m-HfO₂(1̄11) surface with mixed hydroxylation, 2.3 bridging and 2.3 terminal OH per nm², reaction O-SiH2(NEt2)* + H2O → O-SiH2(OH)* + HNEt2 (co-reactant's ligand exchange; following O-H* + SiH2(NEt2)2 → O-SiH2(NEt2)* + HNEt2; the grafted Si is bonded to one O of the surface), surface supercell of 1.31 nm² / HSE06-D3(BJ)//r²SCAN+rVV10 (remark: r2SCAN+rVV10 missed its lab check on barriers; a higher saddle may lie on the way; the barrier may be largely the molecule's release from another site) / barrier height referenced to the adsorbed state 0.99 eV / apparent activation energy (TS relative to the separated reactants) -0.38 eV / Eb,rev from an intermediate state 0.42 eV / ΔE‡_overall, largest rise from any state to a subsequent one, desorption step included 1.03 eV
C [Fd3̄m], Pt_C defect, charge -2, spin 1, about C3v symmetry, nucleus: C with 4 C at 1.52 to 1.55 Å, 3.94 Å from the atom with the most spin, mean of 6 alike / HSE06 (remark: the ground state is unsure) / isotropic HFCC for ¹³C 22.3 MHz / ¹³C anisotropic hyperfine parameter b (A∥ = a + 2b) 1.53 MHz / integrated spin magnetization in the atom's Voronoi volume 0.028 electrons / s-orbital spin population in the atom's PAW sphere 0.006 electrons / p-orbital spin population in the atom's PAW sphere 0.015 electrons
Ti3SiC2 [P63/mmc], Y migration by the vacancy mechanism, on Si's site, paired with a vacancy of Si / RPBE on r²SCAN geometries (remark: not checked against measurements; activation energies built on it missed their lab check) / in-plane migration barrier, (001) plane 0.91 eV / highest saddle-point energy for solute jumps, relative to the most stable solute–vacancy pair 0.91 eV
amorphous SiO₂ with a surface OH density of 4.1 nm⁻², band of the rock of CH3 bonded to N (mixed with the rock of CH3 bonded to C; the higher in wavenumber of 2 such; 3 modes per cell) at the reacting site before the step O-H* + O-Hf(NEtMe)3* → (O)2Hf(NEtMe)2* + HNEtMe (earlier: Hf(NEtMe)4 binds at O-H and loses NEtMe as HNEtMe), simulation cell of 1.5 nm² / r²SCAN+rVV10 (remark: one small patch, and a learned potential made the glass) / participation of the named motion in the band 39 %
(0001)-oriented ruthenium with 4.0 × 10¹⁴ chlorine atoms/cm² added to its bare surface, recoil ejection of RuCl from the surface, kick along the outward normal to the group fragment of 1 Ru and 1 Cl as a whole with ligands that it shared with its neighbours, which has 9 Ru-Ru and 2 Cl-Ru bonds to the surface and whose Ru lies 1.95 Å below the highest atom, 0.76 nm² cell at 0 K, one trajectory after a recoil of 9.425 eV / r²SCAN molecular dynamics / largest displacement in the slab (as the fragment of 1 Ru and 1 Cl comes clear) 0.17 Å
m-ZrO₂(010) with TiN(001) top and bottom electrodes and 5.5 additional O atoms per nm², Zr atom (bonded to 6 O at 2.04 to 2.21 Å; bonded to the added O; 3.1 Å into the monoclinic ZrO2(010) from the electrode's outer plane) at interstitial O (4.3 Å into the monoclinic ZrO2(010) from the electrode's outer plane) in a stack / LAK ΔSCF on r²SCAN geometries (remark: atoms' shifts narrowly missed their lab check; one small model of the interface; includes a wider rearrangement of the stack; a final state screened by an electron from the metal, up to 1 eV under the poorly screened one; the oxide's binding energies are probably too high) / ΔEB(Zr 3d) relative to ZrF₄ vapor (solid referred to the Fermi level, vapor to the vacuum level) -9.06 eV
Ge, nearest-neighbor S_Ge–B_Ge pair, μ_tot(q = +1) = 0 μB, μ_tot(q = 0) = 1 μB / HISS (remark: such values missed their lab check) / Franck–Condon relaxation energy in charge state +1 after a vertical transition from charge state 0 0.32 eV / Huang–Rhys factor for lattice relaxation after the charge-state change 0 → +1, evaluated in charge state +1 21 / effective vibrational energy ħΩ of the charge +1 state along the +1/0 configuration coordinate 16 meV / Franck–Condon relaxation energy in charge state 0 after a vertical transition from charge state +1 0.20 eV / Huang–Rhys factor for lattice relaxation after the charge-state change +1 → 0, evaluated in charge state 0 14 / effective vibrational energy ħΩ of the charge 0 state along the +1/0 configuration coordinate 15 meV
rs-AlN with 8.33 cation% Ga and 8.33 cation% Lu, stress-free, Al₄₀Ga₄Lu₄N₄₈ SQS supercell, one configuration / HSE06 on r²SCAN+rVV10 geometries (remark: this method missed its lab check) / calculated electronic band gap (counting any defect levels) 4.47 eV